Relaxed structures from a DFT study of Si substituting for Al at the coincidence interface of NiAl(110) with N-terminated wurtzite AlN(000-1)

They can include metastable forms and reference structures, such as a clean host or a free molecule. Learned potentials proposed many of the starting structures, and made any amorphous part.

A slab (Al97N44Ni54Si, net moment 6.8 μB), relaxed in r2SCAN with the first 38 atoms held:
196
Lattice="0 8.0993 0 -11.4542 0 0 0 0 35.66" pbc="T T F"
N -9.78 0.406 13.835
N -4.585 1.871 13.835
N -7.696 2.583 13.781
N -10.831 3.317 13.76
N -2.509 4.079 13.802
N -5.62 4.825 13.829
N -8.712 5.543 13.826
N -0.382 6.274 13.809
N -3.549 7.023 13.772
N -6.683 7.758 13.758
N -1.451 1.138 13.863
Al -2.155 5.847 14.304
Al -3.206 0.655 14.429
Al -6.334 1.389 14.372
Al -9.443 2.183 14.405
Al -10.458 5.036 14.375
Al -5.301 6.611 14.374
Al -1.115 2.923 14.454
Al -4.247 3.633 14.496
Al -7.349 4.309 14.469
Al -8.4 7.311 14.474
Al -0.059 8.02 14.504
Ni -9.267 3.592 16.743
Ni -6.362 7.704 16.664
Ni -3.523 7.71 16.779
Al -7.821 1.606 16.923
Al -4.938 1.633 16.898
Al -2.098 1.623 16.938
Ni -6.432 3.643 16.889
Ni -0.684 3.629 16.87
Ni -3.584 3.658 16.941
Ni -9.199 7.661 16.92
Al -10.706 1.596 16.952
Al -10.674 5.668 17.004
Al -7.819 5.661 16.959
Al -4.978 5.652 16.973
Al -2.094 5.662 17.019
Ni -0.631 7.693 16.954
N -6.326 1.444 6.546
N -4.243 3.665 6.541
N -10.491 5.133 6.515
N -0.078 8.073 6.5
N -3.202 0.723 6.624
N -9.449 2.194 6.629
N -1.124 2.918 6.631
N -7.366 4.394 6.619
N -2.156 5.873 6.639
N -5.283 6.605 6.552
N -8.406 7.347 6.626
Al -9.85 0.407 6.948
Al -1.402 1.105 6.947
Al -4.621 1.936 6.921
Al -5.57 4.859 6.919
Al -0.35 6.331 6.904
Al -6.606 7.797 6.928
Al -7.655 2.588 6.962
Al -10.818 3.434 6.965
Al -2.547 4.087 6.974
Al -8.801 5.559 6.952
Al -3.589 7.039 6.977
N -9.772 0.4 8.892
N -1.465 1.147 8.892
N -4.56 1.859 8.895
N -7.714 2.622 8.901
N -10.828 3.327 8.91
N -2.481 4.087 8.912
N -5.63 4.804 8.892
N -8.729 5.556 8.896
N -0.418 6.29 8.902
N -3.518 7.028 8.92
N -6.675 7.759 8.903
Al -3.197 0.696 9.441
Al -6.317 1.422 9.38
Al -9.447 2.153 9.433
Al -1.121 2.892 9.439
Al -4.247 3.627 9.395
Al -7.361 4.376 9.435
Al -10.489 5.109 9.389
Al -2.142 5.844 9.442
Al -5.292 6.57 9.38
Al -8.406 7.315 9.431
Al -0.08 8.052 9.394
N -6.322 1.446 11.326
N -9.449 2.172 11.346
N -4.25 3.654 11.337
N -10.48 5.123 11.338
N -5.29 6.594 11.326
N -8.425 7.333 11.349
N -0.082 8.081 11.344
N -3.198 0.718 11.366
N -1.13 2.911 11.353
N -7.366 4.388 11.355
N -2.156 5.861 11.37
Al -6.671 7.783 11.837
Al -9.792 0.419 11.903
Al -1.453 1.159 11.92
Al -4.584 1.901 11.886
Al -7.701 2.623 11.862
Al -10.831 3.36 11.855
Al -2.51 4.093 11.883
Al -5.62 4.839 11.889
Al -8.735 5.574 11.894
Al -0.396 6.315 11.871
Al -3.549 7.052 11.851
Ni -9.238 1.586 18.945
Ni -6.387 1.629 18.949
Al -10.669 3.628 18.89
Al -7.838 3.628 18.889
Al -4.98 3.64 18.933
Al -2.1 3.641 18.925
Al -10.668 7.684 18.942
Al -7.788 7.687 18.893
Al -4.976 7.698 18.854
Al -2.123 7.695 18.911
Ni -3.551 1.632 18.978
Ni -0.673 1.609 18.973
Ni -6.401 5.649 19.004
Ni -9.221 5.662 18.996
Ni -3.562 5.671 18.976
Ni -0.653 5.666 18.977
Ni -9.243 3.633 20.921
Ni -0.66 3.637 20.927
Ni -6.386 7.687 20.928
Ni -3.55 7.689 20.932
Al -10.678 1.611 20.956
Al -7.817 1.609 20.961
Al -4.97 1.613 20.97
Al -2.106 1.613 20.969
Ni -6.402 3.638 20.973
Ni -3.539 3.641 20.974
Al -10.679 5.661 20.981
Al -7.822 5.662 21
Al -4.966 5.665 20.993
Al -2.1 5.665 20.98
Ni -9.234 7.687 20.979
Ni -0.67 7.69 20.962
Ni -9.247 1.594 22.968
Ni -6.394 1.617 22.978
Ni -3.543 1.614 22.981
Ni -0.659 1.6 22.962
Al -10.676 3.635 22.963
Al -7.839 3.631 22.989
Al -4.974 3.636 23.005
Al -2.077 3.639 22.982
Ni -6.399 5.644 23.014
Ni -9.258 5.672 23.02
Ni -3.532 5.652 23.004
Ni -0.651 5.67 23.002
Al -10.681 7.683 22.989
Al -7.811 7.685 23.009
Al -4.976 7.684 22.992
Al -2.105 7.682 22.991
Al -2.103 1.607 24.948
Al -7.821 1.603 25
Al -4.988 1.624 25.021
Al -10.678 1.652 24.972
Ni -9.241 3.625 25.009
Ni -6.449 3.646 25.049
Ni -3.518 3.648 24.998
Ni -0.626 3.63 25.013
Al -10.672 5.606 25.045
Al -7.831 5.67 25.027
Al -4.98 5.669 25.027
Al -2.082 5.678 25
Ni -3.574 7.691 25.024
Ni -0.59 7.681 25.049
Ni -9.287 7.683 25.067
Ni -6.403 7.693 25.07
Ni -9.325 1.523 26.929
Ni -0.67 1.596 26.896
Ni -3.493 1.622 26.965
Ni -6.438 1.673 27.04
Al -4.93 3.664 26.976
Al -2.052 3.671 26.961
Ni -6.46 5.668 27.047
Ni -3.524 5.71 27.003
Ni -0.613 5.742 27.021
Ni -9.238 5.78 27.019
Si -10.645 7.7 27.048
Al -2.104 7.706 26.96
Ni -10.607 3.665 27.101
Al -7.823 7.744 27.134
Al -5.033 7.718 27.131
Al -7.986 3.555 27.159
Al -10.766 1.856 28.828
Ni -0.642 7.751 28.793
Ni -6.206 3.737 28.876
Ni -3.462 3.691 28.901
Ni -0.821 3.71 28.898
Ni -3.447 7.738 28.898
Al -4.896 1.677 29.02
Al -10.639 5.515 28.994
Al -2.082 1.643 29.129
Al -7.9 5.439 29.055
Al -4.894 5.712 29.093
Al -2.069 5.749 29.15

A slab (Al97N44Ni54Si, net moment 6.8 μB), relaxed in r2SCAN with the first 38 atoms held:
196
Lattice="0 8.0993 0 -11.4542 0 0 0 0 35.66" pbc="T T F"
N -9.78 0.406 13.835
N -4.585 1.871 13.835
N -7.696 2.583 13.781
N -10.831 3.317 13.76
N -2.509 4.079 13.802
N -5.62 4.825 13.829
N -8.712 5.543 13.826
N -0.382 6.274 13.809
N -3.549 7.023 13.772
N -6.683 7.758 13.758
N -1.451 1.138 13.863
Al -2.155 5.847 14.304
Al -3.206 0.655 14.429
Al -6.334 1.389 14.372
Al -9.443 2.183 14.405
Al -10.458 5.036 14.375
Al -5.301 6.611 14.374
Al -1.115 2.923 14.454
Al -4.247 3.633 14.496
Al -7.349 4.309 14.469
Al -8.4 7.311 14.474
Al -0.059 8.02 14.504
Ni -9.267 3.592 16.743
Ni -6.362 7.704 16.664
Ni -3.523 7.71 16.779
Al -7.821 1.606 16.923
Al -4.938 1.633 16.898
Al -2.098 1.623 16.938
Ni -6.432 3.643 16.889
Ni -0.684 3.629 16.87
Ni -3.584 3.658 16.941
Ni -9.199 7.661 16.92
Al -10.706 1.596 16.952
Al -10.674 5.668 17.004
Al -7.819 5.661 16.959
Al -4.978 5.652 16.973
Al -2.094 5.662 17.019
Ni -0.631 7.693 16.954
N -6.326 1.444 6.546
N -4.243 3.665 6.541
N -10.491 5.133 6.515
N -0.078 8.073 6.5
N -3.202 0.723 6.624
N -9.449 2.194 6.629
N -1.124 2.918 6.631
N -7.366 4.394 6.619
N -2.156 5.873 6.64
N -5.283 6.606 6.552
N -8.406 7.347 6.626
Al -9.85 0.407 6.948
Al -1.402 1.105 6.947
Al -4.621 1.936 6.921
Al -5.57 4.859 6.919
Al -0.35 6.331 6.904
Al -6.606 7.797 6.928
Al -7.655 2.588 6.962
Al -10.818 3.434 6.965
Al -2.547 4.087 6.974
Al -8.801 5.559 6.953
Al -3.589 7.039 6.977
N -9.772 0.4 8.892
N -1.465 1.147 8.892
N -4.56 1.859 8.895
N -7.714 2.622 8.901
N -10.828 3.327 8.91
N -2.482 4.087 8.912
N -5.63 4.804 8.892
N -8.729 5.556 8.896
N -0.418 6.29 8.902
N -3.518 7.028 8.92
N -6.675 7.759 8.904
Al -3.197 0.696 9.441
Al -6.317 1.422 9.38
Al -9.447 2.153 9.433
Al -1.121 2.892 9.439
Al -4.247 3.627 9.395
Al -7.361 4.376 9.435
Al -10.489 5.109 9.389
Al -2.142 5.844 9.442
Al -5.292 6.57 9.38
Al -8.406 7.315 9.431
Al -0.08 8.052 9.394
N -6.322 1.446 11.326
N -9.449 2.172 11.346
N -4.25 3.654 11.337
N -10.48 5.123 11.338
N -5.29 6.594 11.326
N -8.425 7.333 11.349
N -0.082 8.081 11.344
N -3.198 0.718 11.366
N -1.13 2.911 11.353
N -7.366 4.388 11.355
N -2.156 5.861 11.37
Al -6.671 7.783 11.837
Al -9.792 0.419 11.903
Al -1.453 1.159 11.92
Al -4.584 1.901 11.886
Al -7.701 2.623 11.862
Al -10.831 3.36 11.855
Al -2.51 4.093 11.883
Al -5.62 4.838 11.889
Al -8.735 5.574 11.894
Al -0.396 6.315 11.871
Al -3.549 7.052 11.851
Ni -9.241 1.587 18.945
Ni -6.39 1.629 18.949
Al -10.67 3.629 18.894
Al -7.841 3.628 18.891
Al -4.981 3.641 18.933
Al -2.097 3.642 18.926
Al -10.669 7.685 18.942
Al -7.792 7.687 18.892
Al -4.976 7.698 18.851
Al -2.119 7.695 18.91
Ni -3.548 1.633 18.978
Ni -0.67 1.61 18.973
Ni -6.405 5.649 19.004
Ni -9.225 5.661 18.997
Ni -3.559 5.671 18.975
Ni -0.65 5.666 18.978
Ni -9.248 3.634 20.931
Ni -0.657 3.638 20.936
Ni -6.39 7.688 20.919
Ni -3.545 7.69 20.924
Al -10.68 1.613 20.963
Al -7.824 1.61 20.96
Al -4.97 1.615 20.962
Al -2.099 1.615 20.97
Ni -6.408 3.639 20.976
Ni -3.533 3.642 20.972
Al -10.68 5.661 20.99
Al -7.83 5.663 21
Al -4.965 5.665 20.983
Al -2.094 5.665 20.98
Ni -9.241 7.688 20.978
Ni -0.666 7.69 20.963
Ni -9.25 1.599 22.977
Ni -6.395 1.619 22.964
Ni -3.541 1.618 22.965
Ni -0.658 1.604 22.978
Al -10.676 3.637 22.98
Al -7.834 3.634 23.001
Al -4.973 3.637 22.994
Al -2.083 3.641 22.993
Ni -6.398 5.645 22.994
Ni -9.264 5.672 23.037
Ni -3.531 5.651 22.988
Ni -0.651 5.669 23.018
Al -10.682 7.685 23
Al -7.81 7.687 23
Al -4.973 7.686 22.974
Al -2.108 7.684 22.985
Al -2.119 1.615 24.949
Al -10.679 1.64 25.005
Al -7.809 1.612 24.992
Al -4.985 1.611 24.988
Ni -9.233 3.633 25.021
Ni -0.628 3.635 25.015
Ni -3.575 3.65 25.035
Al -7.816 5.67 25.019
Al -4.977 5.687 24.99
Al -2.101 5.677 24.998
Ni -9.255 7.686 25.043
Ni -3.572 7.696 25.02
Ni -0.638 7.686 25.023
Ni -6.399 3.651 25.094
Al -10.673 5.626 25.091
Ni -6.393 7.696 25.053
Ni -9.275 1.583 26.926
Ni -0.716 1.63 26.908
Si -4.923 3.66 26.946
Al -2.065 3.67 26.949
Ni -6.386 1.722 27.02
Ni -3.549 1.665 26.961
Ni -6.387 5.639 27.013
Ni -9.156 5.731 27.037
Ni -3.592 5.671 26.998
Ni -0.697 5.709 27.029
Al -2.119 7.712 26.974
Ni -10.617 3.674 27.101
Al -10.637 7.697 27.118
Al -5.031 7.728 27.12
Al -7.806 7.757 27.106
Al -7.982 3.564 27.165
Al -10.79 1.84 28.815
Ni -6.144 3.744 28.792
Ni -3.534 3.694 28.829
Ni -0.846 3.708 28.888
Ni -3.476 7.747 28.914
Ni -0.76 7.75 28.882
Al -4.929 1.649 29.045
Al -7.85 5.445 29.047
Al -10.661 5.514 28.95
Al -2.129 1.667 29.134
Al -4.919 5.763 29.132
Al -2.121 5.729 29.155

A slab (Al97N44Ni54Si, net moment 6.8 μB), relaxed in r2SCAN with the first 38 atoms held:
196
Lattice="0 8.0993 0 -11.4542 0 0 0 0 35.66" pbc="T T F"
N -9.78 0.406 13.835
N -4.585 1.871 13.835
N -7.696 2.583 13.781
N -10.831 3.317 13.76
N -2.509 4.079 13.802
N -5.62 4.825 13.829
N -8.712 5.543 13.826
N -0.382 6.274 13.809
N -3.549 7.023 13.772
N -6.683 7.758 13.758
N -1.451 1.138 13.863
Al -2.155 5.847 14.304
Al -3.206 0.655 14.429
Al -6.334 1.389 14.372
Al -9.443 2.183 14.405
Al -10.458 5.036 14.375
Al -5.301 6.611 14.374
Al -1.115 2.923 14.454
Al -4.247 3.633 14.496
Al -7.349 4.309 14.469
Al -8.4 7.311 14.474
Al -0.059 8.02 14.504
Ni -9.267 3.592 16.743
Ni -6.362 7.704 16.664
Ni -3.523 7.71 16.779
Al -7.821 1.606 16.923
Al -4.938 1.633 16.898
Al -2.098 1.623 16.938
Ni -6.432 3.643 16.889
Ni -0.684 3.629 16.87
Ni -3.584 3.658 16.941
Ni -9.199 7.661 16.92
Al -10.706 1.596 16.952
Al -10.674 5.668 17.004
Al -7.819 5.661 16.959
Al -4.978 5.652 16.973
Al -2.094 5.662 17.019
Ni -0.631 7.693 16.954
N -6.326 1.444 6.546
N -4.243 3.665 6.541
N -10.491 5.133 6.515
N -0.078 8.073 6.501
N -3.202 0.723 6.624
N -9.449 2.194 6.629
N -1.124 2.918 6.631
N -7.366 4.394 6.619
N -2.156 5.873 6.639
N -5.283 6.605 6.552
N -8.406 7.347 6.626
Al -9.85 0.407 6.948
Al -1.403 1.105 6.947
Al -4.621 1.936 6.921
Al -5.57 4.859 6.919
Al -0.35 6.331 6.904
Al -6.606 7.797 6.928
Al -7.655 2.587 6.962
Al -10.818 3.434 6.965
Al -2.547 4.087 6.974
Al -8.801 5.559 6.952
Al -3.589 7.039 6.977
N -9.772 0.4 8.892
N -1.465 1.147 8.892
N -4.56 1.859 8.895
N -7.714 2.622 8.901
N -10.828 3.327 8.91
N -2.481 4.087 8.912
N -5.63 4.804 8.892
N -8.729 5.556 8.896
N -0.418 6.29 8.902
N -3.518 7.028 8.92
N -6.675 7.759 8.903
Al -3.197 0.696 9.441
Al -6.317 1.422 9.38
Al -9.447 2.153 9.433
Al -1.121 2.892 9.439
Al -4.247 3.627 9.395
Al -7.361 4.376 9.435
Al -10.489 5.109 9.389
Al -2.142 5.844 9.442
Al -5.292 6.57 9.381
Al -8.406 7.315 9.431
Al -0.08 8.052 9.394
N -6.322 1.446 11.326
N -9.449 2.172 11.346
N -4.25 3.654 11.337
N -10.48 5.123 11.338
N -5.29 6.594 11.326
N -8.425 7.333 11.349
N -0.082 8.081 11.344
N -3.198 0.718 11.366
N -1.13 2.911 11.353
N -7.366 4.388 11.355
N -2.156 5.861 11.37
Al -6.671 7.783 11.837
Al -9.792 0.42 11.903
Al -1.453 1.159 11.92
Al -4.584 1.901 11.886
Al -7.701 2.623 11.862
Al -10.831 3.36 11.855
Al -2.51 4.093 11.883
Al -5.62 4.838 11.889
Al -8.735 5.574 11.894
Al -0.396 6.315 11.871
Al -3.549 7.052 11.851
Ni -9.238 1.587 18.946
Ni -6.388 1.63 18.949
Al -10.67 3.628 18.893
Al -7.839 3.628 18.891
Al -4.98 3.641 18.932
Al -2.099 3.641 18.926
Al -10.669 7.685 18.941
Al -7.788 7.687 18.892
Al -4.976 7.698 18.853
Al -2.123 7.695 18.91
Ni -3.549 1.633 18.976
Ni -0.673 1.609 18.973
Ni -6.402 5.65 19.005
Ni -9.221 5.662 18.996
Ni -3.562 5.671 18.976
Ni -0.653 5.666 18.976
Ni -9.245 3.633 20.927
Ni -0.661 3.637 20.934
Ni -6.385 7.687 20.928
Ni -3.548 7.689 20.931
Al -10.68 1.612 20.959
Al -7.818 1.609 20.961
Al -4.968 1.612 20.966
Al -2.104 1.614 20.971
Ni -6.401 3.638 20.974
Ni -3.537 3.641 20.972
Al -10.681 5.659 20.982
Al -7.823 5.662 21
Al -4.965 5.665 20.992
Al -2.1 5.665 20.98
Ni -9.236 7.688 20.974
Ni -0.672 7.691 20.958
Ni -9.249 1.593 22.974
Ni -6.386 1.616 22.973
Ni -3.544 1.616 22.978
Ni -0.661 1.598 22.973
Al -10.681 3.634 22.972
Al -7.84 3.631 22.989
Al -4.969 3.636 23.002
Al -2.078 3.638 22.988
Ni -6.393 5.641 23.015
Ni -3.533 5.649 23.004
Ni -9.261 5.668 23.021
Ni -0.656 5.669 23.004
Al -10.684 7.682 22.984
Al -7.805 7.684 22.999
Al -4.97 7.683 22.993
Al -2.113 7.682 22.987
Al -10.677 1.637 24.989
Al -7.812 1.605 24.988
Al -4.981 1.625 25.022
Al -2.112 1.61 24.954
Ni -9.247 3.627 25.01
Ni -6.437 3.649 25.042
Ni -3.526 3.648 25.006
Ni -0.629 3.627 25.024
Al -7.824 5.672 25.02
Al -4.98 5.672 25.033
Al -2.092 5.674 25.003
Ni -9.264 7.684 25.023
Ni -3.567 7.692 25.038
Ni -0.633 7.682 25.008
Al -10.683 5.623 25.055
Ni -6.391 7.695 25.064
Ni -9.284 1.593 26.922
Ni -0.682 1.63 26.898
Ni -3.496 1.626 26.977
Ni -6.431 1.675 27.032
Al -4.938 3.67 26.989
Al -2.065 3.668 26.991
Ni -9.217 5.727 27.011
Ni -3.534 5.719 27.009
Ni -0.668 5.705 27.029
Al -2.075 7.716 26.993
Al -7.944 3.566 27.128
Ni -10.602 3.682 27.117
Ni -6.464 5.682 27.064
Al -10.633 7.701 27.098
Al -7.835 7.749 27.103
Al -5.033 7.727 27.139
Al -10.776 1.83 28.819
Ni -3.479 3.701 28.921
Ni -6.231 3.764 28.898
Ni -0.767 3.778 28.917
Si -10.695 5.588 28.881
Ni -0.683 7.7 28.909
Ni -3.452 7.756 28.914
Al -4.906 1.69 29.024
Al -2.073 1.669 29.135
Al -8.022 5.387 29.052
Al -4.911 5.731 29.103
Al -2.117 5.743 29.172
